First-principles data

Task: estimate the PBE+D3(BJ) result for Sn on the As site (SnAs) in monoclinic Al6AsP2Sb3 (Cm, #8) (1 in 4).
Answer: theoretical largest eigenvalue gap in the neighborhood of the Fermi level 0.446 eV and theoretical E_LUMO − E_HOMO 0.000 eV

Q: What does LDA give for a neutral Te-site vacancy (VTe) (6-fold site) in a sheet of GeIn2Te4 (28-atom cell)?
A: The density of electronic states g(E) within roughly 0.4 eV on either side of the Fermi level is 0.268 states/eV per atom.

Task: estimate the HSEsol result for a (11-20) slab of trigonal SnSi5 (P3m1, #156) (4.0 Å film, hydrogen-capped).
Answer: electron affinity χ 2.81 eV

Q: What does GW (G₀W₀@PBE) give for tetragonal ZrTi3O8 (I-42m, #121)?
A: The theoretical E_gap is 3.96 eV.

In experiments on Te (P3121), the work function is 4.72 eV.
Task: estimate the PBE result for a (10-11) slab of trigonal tellurium (16.0 Å film).
Answer: workfunction 4.41 eV

Task: estimate the PBEsol result for a (11-20) slab of trigonal SnGe3 (P3m1, #156) (10.4 Å film, hydrogen-capped).
Answer: theoretical E_g^dir 0.795 eV

Q: What does HSE06+D3(BJ)-ATM give for rhombohedral LaYAl2O6 (R32, #155)?
A: The theoretical largest eigenvalue gap in the neighborhood of the Fermi level is 6.248 eV and the theoretical E_LUMO − E_HOMO is 6.248 eV.

Task: estimate the PBEsol+D3(BJ) result for a neutral As-site vacancy (VAs) (site 2 of 3) in rhombohedral Al7P4As3 (R3m, #160) (42-atom cell) (remark: doubtful).
Answer: M_tot per cell 0.003 Bohr magnetons and maximum atom-resolved spin moment 0.000 Bohr magnetons